Simulation summary

RPBE gives hexagonal SnCu3 (P63/mmc) a lattice parameter a of 5.6582 angstrom and a c-axis length of 4.3652 angstrom. DFT (PBEsol) predicts that a single Zn atom adsorbed on clean GaN(10-10) (remark: the same calculation in r2SCAN+rVV10 missed its lab check on barriers) has an adatom migration barrier for hopping in the most favourable direction of 0.594 eV and a hopping diffusion barrier along the second easiest direction of 0.875 eV. DFT (r2SCAN) predicts that an In atom (neighbours O at 2.05, 2.10, 2.15, 2.18 and 2.26 Å; nearest metal Zn at 3.06 Å; 5.45 Å from the defect) at an O vacancy (charge +1; the missing O was bonded to 3 Zn; nearest metals Zn at 1.9 Å, Zn at 1.9 Å, Zn at 2.5 Å, Zn at 3.0 Å and Zn at 3.0 Å) in amorphous 1:1:4 indium-gallium-zinc oxide (remark: a learned potential made the glass; it may ionize in a larger cell; this form is never the stable one in HSE06) has a local s spin magnetization inside the PAW sphere of 0.005 electrons, a p spin population ρ_p inside the atom's PAW sphere of 0.002 electrons and a d spin density integrated over the atom's PAW sphere of 0.000 electrons. ωB97M-V/SMD//B3LYP-D4 gives AcOOH-mediated oxidation of the silicon model compound SiH2(OH)–SiH3 at its Si–Si bond in water (stepwise oxidative pathway, 1 M etchant, 3 added explicit waters) (remark: this method missed its lab check) an electronic energy of the reactant complex relative to the isolated reactants of -35.1 kJ mol⁻¹, a relative electronic energy of TS1 (Si–O formation and 2 H transfers, separated reactants taken as zero) of 15.2 kJ mol⁻¹, an electronic energy ΔE of the addition intermediate referenced to the free reactants of 9.5 kJ mol⁻¹, an electronic energy of the second transition state relative to the separated reactants (Si-O forms, Si-Si breaks and O-O breaks) of 22.3 kJ/mol and a ΔE_elec of the product complex vs. separated reactants of -586.2 kJ mol⁻¹. DFT (PBEsol) gives Hf0.5Zr0.5O2 (Pca2₁) doped with Ce at 6.25% of the cation sublattice (on a (001) polar-phase template at +1% epitaxial strain, in its own energetically favored orientation, one Hf15Zr15Ce2O64 quasirandom configuration) (remark: not checked against measurements) a theoretical E_gap (counting any defect levels) of 2.07 eV. r2SCAN-D4/SMD//B3LYP-D4 with no outer waters and a literature proton hydration energy predicts that the aqueous half-reaction [RuF(H2O)5]³⁺ + e⁻ ⇌ [RuF(H2O)5]²⁺ (remark: the same calculation in ωB97M-V/SMD missed its lab check; the method's mean absolute error on like measurements is 0.26 V) has an E⁰ vs. standard hydrogen electrode of 1.86 V. DFT (r2SCAN) gives an O atom (bonded to 3 Ga; 3.39 Å from the defect) (the higher in coupling of 2 such) at an O vacancy (charge 0; the missing O was bonded to 3 Ga; nearest metals Ga at 1.7 Å, Ga at 1.9 Å, Ga at 3.1 Å, Ga at 3.2 Å and Ga at 3.7 Å) in amorphous Ga2O3 (remark: such values missed their lab check; a learned potential made the glass; includes a lasting rearrangement of the glass) a ¹⁷O quadrupole coupling C_Q (eQV_zz/h) of 6.12 MHz and an electric-field-gradient (EFG) asymmetry η of 0.23. harmonic transition-state theory on RPBE//rev-vdW-DF2 predicts that the reaction SiI3OC(CH3)(CHC(CH3)(O))* → acac* + SiI3* on Ni/Si-terminated NiSi(111) (acac: acetylacetonate) (remark: a lower, chelated state may have been missed; only an estimate, as no saddle converged) has a log10 of the forward rate constant in s⁻¹ at 200 °C of 5.2, a log10 of the forward rate constant in s⁻¹ at 300 °C of 6.5 and a log10 of the forward rate constant in s⁻¹ at 400 °C of 7.5. transition-state theory on rev-vdW-DF2//r2SCAN+rVV10 gives MoOCl4 adsorbed on a full inhibitor layer of butanethiol (bound by BuSH → C4H9S* + ½ H2; 5.6 per nm²), less one molecule per cell, on TiN (100), bare (10 Pa gas pressure, 1.78 nm² cell) (remark: not checked against measurements; it binds more strongly between the inhibitors; rates may be too high at low temperature; the adsorbed precursor is ionized, so this holds only at about one per cell; the reference layer relaxed to a lower form; with estimated vibrations) a log10(equilibrium coverage) of the molecularly adsorbed species at 400 °C, as a fraction of sites and with reactions neglected of -5.4. HSE06 ΔSCF on r2SCAN+rVV10 geometries predicts that a C atom (in C3H9Si; bonded to 3 H and Si; one of 3 alike) of the adsorbed product of the step O-H* + SiMe3(NMe2) → O-SiMe3* + HNMe2 on Si(111) surface with each topmost Si atom capped by one OH (surface coverage 0.87 nm⁻²) (remark: not checked against measurements; an idealized termination; the product may have lower forms) has a XPS chemical shift of C 1s with respect to C bonded to 3 H and one Si in gaseous (dimethylamino)trimethylsilane of -1.15 eV. rev-vdW-DF2 gives the conversion of adsorbed CCH2OH and adsorbed oxygen into adsorbed CCHOH and adsorbed OH on Ru(0001) (remark: not checked against measurements) a ΔE_r (each adsorbed species calculated separately) of 0.28 eV. hybrid DFT (HSE06) predicts that the vacancy–fluorine complex (V_Ge–F_i) in zinc blende Si0.5Ge0.5 (F-43m) (atomically ordered alloy, net magnetization 0 μB/cell (q = +1), 1 μB/cell (q = 0)) (remark: the same atoms are lower as another defect; one charge is never the lowest (negative U); such values missed their lab check) has an emission FWHM at 0 K for electron capture in charge state +1 of 0.11 eV. transition-state theory on HSE06-D3(BJ)//r2SCAN+rVV10 gives the etch step CF4(g) → CF3 (on 1 O and 1 Sr) + F (on 4 Sr and 1 Ti) (CF4 breaking its C-F bond) on SrO termination of the clean tetragonal SrTiO3(001) surface (1.21 nm² slab cell) (remark: not checked against measurements) a log10 of the pseudo-first-order rate constant in s⁻¹ per free site, from the gas at 1 Torr and 25 °C of -23.5, a log10 of the pseudo-first-order rate constant in s⁻¹ per free site, from the gas at 1 Torr and 250 °C of -12.4, a log10 of the pseudo-first-order rate constant in s⁻¹ per free site, from the gas at 1 Torr and 600 °C of -6.2, a log10(k/s⁻¹) from the adsorbed state at 25 °C of -17.1, a log10(k/s⁻¹) from the adsorbed state at 250 °C of -4.6 and a log10(k/s⁻¹) from the adsorbed state at 600 °C of 2.2. LAK ΔSCF on r2SCAN geometries gives an N atom (bonded to 6 Ta at 2.17 to 2.30 Å; 3.1 Å from the defect's centre; 2.2 Å into the electrode from the electrode's outer plane) at an N vacancy (4.4 Å into the electrode from the electrode's outer plane) in a stack of amorphous HfO2 between TaN(001) electrodes with 4.8 more O per nm² (remark: atoms' shifts narrowly missed their lab check; one small model of the interface; the stack has a lower, rebuilt form) a N 1s core-level shift relative to the same atom in the defect-free structure of -0.18 eV. r2SCAN+rVV10 predicts that SiH2I2 adsorbed on a-Si3N4 with 4.3 NH2/nm² and 4.3 NH/nm² (in-plane cell area 1.16 nm²) (remark: one patch of a glass that a learned potential made; the adsorbed molecule has a nearly broken bond; the slab has a lower form) has a nearest-neighbor distance from the molecule's Si to surface N of 1.88 angstrom, a maximum Si-I bond elongation upon adsorption of 21 % and a net Bader charge on the adsorbed molecule of -0.01 e. HSE06 ΔSCF on r2SCAN+rVV10 geometries gives a Ru atom (in a molecule with no bond to the surface; bonded to 8 C) of intact adsorbed RuCpEt(CO)2 on amorphous SiO2 surface at a coverage of 4.1 OH per nm² (surface coverage 0.69 nm⁻²) (remark: not checked against measurements; one small patch, and a learned potential made the glass; the surface is metastable, as it has a lower form; less sure for a transition metal in a compound) a core-level Ru 3d5/2 binding-energy shift (relative to Ru bonded to 8 C in gaseous RuCpEt(CO)2) of -0.42 eV.